Simulation summary

r2SCAN run on orthorhombic calcium bromide, without spin polarization finished: ρ = 3.36 g/cm³, cohesive energy (E_coh) = 3.89 eV atom⁻¹; vs measured: CaBr2 (Pnnm): density 3.3 g/cm³ (298 K), cohesive energy 259.9 kcal/mol
r2SCAN run on alphaII-vanadyl phosphate finished: ρ = 3.37 g/cm³, energy above the lowest-energy combination of other phases = -73 meV atom⁻¹, cohesive energy (E_coh) = 5.61 eV atom⁻¹
r2SCAN+rVV10 run on tetragonal Pb4InTe5 in I4/mmm, no. 139 finished: ρ = 7.85 g/cm³, energy above the lowest-energy combination of other phases = 27 meV atom⁻¹, cohesive energy (E_coh) = 3.19 eV atom⁻¹, electronic density of states at the Fermi level N(EF) = 0.13 per eV per atom
r2SCAN+rVV10 run on cubic Ga4Al4SnSb6Te in F-43m, no. 216, without spin polarization finished: ρ = 4.85 g/cm³, cohesive energy (E_coh) = 3.28 eV atom⁻¹, electronic density of states at the Fermi level N(EF) = 0.015 per eV per atom